| Formula | Symmetry | Method | Result |
|---|---|---|---|
| orthorhombic AuMg₂Pd₃ | Cmmm, no. 65 | DFT-r2SCAN | unscreened Drude plasma energy 6.01 eV; minimum Drude plasma frequency over polarization directions 5.33 eV; plasmonic quality factor −ε1/ε2 at 633 nm 0.51; solar-weighted absorptance of an optically thick sample 35 %; VLT (10 nm film) 31 %; width of the photon-energy range with hyperbolic dispersion 0.00 eV |
| USeF | P-6m2 | DFT-HSE06 | calculated E_gap 0.00 eV |
| monoclinic Ag₃Cl₂F₆Re | C2/m, no. 12 | DFT-r2SCAN | size of the spin moment per rhenium atom with spin-orbit interaction included 0.92 Bohr magnetons |
| hexagonal CaMg₂Zn₆ | P6/mmm, no. 191 | DFT-r2SCAN | real part ε1 of the complex permittivity for 633 nm light -25; imaginary part of the dielectric function at 633 nm 19 |
| monoclinic LaSc₂Te₆Tl₃ | C2/m, no. 12 | r²SCAN+rVV10 | ΔHf -1.14 eV per atom |
| Hg5O4Br2 | Ibam | DFT-HSE06 | calculated E_gap 1.12 eV |
| monoclinic LiO₅SiU | C2/c, no. 15 | r²SCAN+U | conduction-band effective mass 3.90 m₀ |
| Mg3MoPd12 | P4/mmm | DFT-r2SCAN | 450 nm reflectance 61 %; 550 nm reflectance 59 %; 633 nm reflectance 64 %; 650 nm reflectance 65 % |
| monoclinic C₂₀H₁₈ | C2, no. 5 | r²SCAN+rVV10 shifted to the HSE06 gap | static index of refraction (electronic only) 1.85; optical dielectric constant 3.41; index of refraction at 589 nm 1.92; long-wavelength birefringence 0.293; optical birefringence at 589 nm 0.347; Abbe number Vd 16 |
| Mg4Ni3Pd | R-3m | DFT-r2SCAN | Im ε_inter at ħω = 0.5 eV 40; Im ε_inter at ħω = 0.75 eV 29; Im ε_inter at ħω = 1 eV 22; Im ε_inter at ħω = 1.25 eV 19; Im ε_inter at ħω = 1.5 eV 16; Im ε_inter at ħω = 2 eV 12 |
| monoclinic P₂PtSc₆Se₃ | C2/m, no. 12 | DFT-r2SCAN | selenium 4p occupation number per atom 4.8; occupied Se 4p band center relative to the Fermi level -4.56 eV |
| triclinic B₃CuLi₃O₇ | P-1, no. 2 | r²SCAN+U | EFG tensor eigenvalue Vzz for Cu -10.7 ×10²¹ V/m²; EFG asymmetry (Cu) 0.08; Cu quadrupolar coupling magnitude 56.9 MHz; highest nuclear quadrupole resonance frequency of copper 28.5 MHz |
| Pb2Ir2O7 | Fd-3m | r²SCAN shifted to the HSE06 gap | static index of refraction (electronic only) 5.27; optical dielectric constant 27.8; index of refraction at 589 nm 1.14; direct optical absorption onset E_onset at 1 μm⁻¹ 0.79 eV; calculated energy difference ΔE (absorption onset minus band gap) 0.28 eV; direct optical absorption onset E_onset at 10 μm⁻¹ 0.86 eV |
| tetragonal AgOPTh | P4/nmm, no. 129 | DFT-r2SCAN | EFG tensor eigenvalue Vzz for Th 22.0 ×10²¹ V/m²; EFG asymmetry (Th) 0.00; Th quadrupolar coupling magnitude 1654 MHz; highest nuclear quadrupole resonance frequency of thorium 496 MHz; EFG tensor eigenvalue Vzz for Ag -0.51 ×10²¹ V/m²; EFG asymmetry (Ag) 0.00 |
| triclinic C₆Cr₂Mn₂₁ | P1, no. 1 | DFT-r2SCAN | compression modulus 127 GPa |
| SrCa2AlO | P4/mmm | DFT-r2SCAN | maximum ρλ over the transport axes 104 ×10⁻¹⁶ Ω m² |
| YCo3C | Pm-3m | DFT-r2SCAN | yttrium 4d occupation number per atom 2.3; occupied Y 4d band center relative to the Fermi level -2.55 eV; cobalt 3d occupation number per atom 7.7; occupied Co 3d band center relative to the Fermi level -2.10 eV; carbon 2p occupation number per atom 3.6; occupied C 2p band center relative to the Fermi level -4.80 eV |
| orthorhombic Ge₇Ru₂Sr₃ | Cmmm, no. 65 | DFT-r2SCAN | ruthenium 4d occupation number per atom 7.6; occupied Ru 4d band center relative to the Fermi level -2.39 eV; germanium 4s occupation number per atom 1.6; occupied Ge 4s band center relative to the Fermi level -8.32 eV; germanium 4p occupation number per atom 2.8; occupied Ge 4p band center relative to the Fermi level -2.56 eV |
| monoclinic BiIn₃Sn | C2/m, no. 12 | r²SCAN+rVV10 | volume-normalised absorption cross-section of a small spherical particle in water over 400–700 nm 6.0 μm²/μm³; volume-normalised absorption cross-section of a small spherical particle in water over 700–1350 nm 1.4 μm²/μm³ |
| rhombohedral As₂Ni₂O₈Sr | R-3, no. 148 | r²SCAN+U | elastic constant C11 193 GPa; elastic constant C12 80.1 GPa; elastic constant C13 42.3 GPa; elastic constant C33 64.0 GPa; elastic constant C44 45.8 GPa; elastic constant C14 -4.8 GPa |
| rhombohedral B₂BaO₆Sc | R-3, no. 148 | DFT-HSE06 | calculated E_gap 0.00 eV |
| trigonal MnO₆SnW | P-31c, no. 163 | r²SCAN+U | band-gap shift per unit pressure -53.8 meV/GPa; calculated hydrostatic deformation potential of the gap (dE_g/dlnV) 6.13 eV; calculated dE_g^dir/d ln V 6.76 eV; slope of ln(magnetic moment) vs. ln(volume) 0.11; B 114 GPa |
| RbFeScF6 | C2 | r²SCAN+U | cell volume per atom 17.6 Å³/atom |
| CsK2In3F12 | R-3m | DFT-r2SCAN | ΔHf -2.89 eV per atom |
| orthorhombic CeNiRbS₃ | Cmcm, no. 63 | r²SCAN+rVV10 | conduction-band effective mass 9.50 m₀ |
| monoclinic Mg₃Rh₂Sr₂ | C2/m, no. 12 | DFT-r2SCAN | 450 nm reflectance 53 %; 550 nm reflectance 55 %; 633 nm reflectance 58 %; 650 nm reflectance 59 % |
| CF4 | C2/c | r²SCAN+rVV10 | elastic constant C46 -1.5 GPa |
| tetragonal AcCsNb₂O₇ | P4/mmm, no. 123 | DFT-HSE06 | calculated E_gap 3.12 eV |
| monoclinic La₄RuSn₂ | C2/m, no. 12 | DFT-r2SCAN | La 5d contribution to N(EF) in states per eV per La atom 0.75; La 4f contribution to N(EF) in states per eV per La atom 0.063; Ru 4d contribution to N(EF) in states per eV per Ru atom 0.24; Sn 5s contribution to N(EF) in states per eV per Sn atom 0.023; Sn 5p contribution to N(EF) in states per eV per Sn atom 0.20 |
| rhombohedral B₂CPu | R-3m, no. 166 | DFT-r2SCAN | plasma frequency ωp 1.74 eV; Fermi-surface rms average of vF 1.54 ×10⁵ m/s; ρ0λ product 32.3 ×10⁻¹⁶ Ω m²; lowest plasma frequency ωp 1.37 eV; Drude plasma energy (maximum over directions) 1.90 eV; ρλ product along the best axis 26.4 ×10⁻¹⁶ Ω m² |
| tetragonal AuCHf₂Ti | P4/mmm, no. 123 | DFT-r2SCAN | elastic shear modulus 116 GPa; Young's modulus 287 GPa; negative ratio of transverse to axial strain 0.23; mass density 12.4 g cm⁻³; B 177 GPa; AU 0.21 |
| orthorhombic Mg₁₄MnO₁₆Zn | Pmmm, no. 47 | r²SCAN+U | elastic constant C44 144 GPa; elastic constant C55 144 GPa; elastic constant C66 145 GPa |